Task: estimate the r2SCAN+U ΔSCF, scaled to measurement result for monoclinic La$_2$BaO$_4$ (space group Cc).
Answer: est. lowest Eu(II) 4f-to-5d transition energy in absorption 2.26 eV

Q: What does r2SCAN+U ΔSCF estimate, scaled to measurement give for rhombohedral ordered Ba$_{0.6}$Sr$_{0.4}$F$_2$ (space group R$\bar{3}$m) (site: Ba)?
A: The est. lowest Eu(II) 4f-to-5d transition energy in absorption is 3.10 eV.